We ran PET-OMat-S (machine-learned potential) on Y5O7 [C2/m] (+3% uniaxial strain along [010]) and found that its energy relative to the unstrained cell is 6.902 meV/atom and its uniaxial stress, positive in tension is 5.225 GPa.
We ran LDA on TiPtCoCu [Pmmm] and found that its density of states within about 0.2 eV of the Fermi level is 0.249 states/eV per atom and its mean Fermi velocity is 3.372 10⁵ m/s.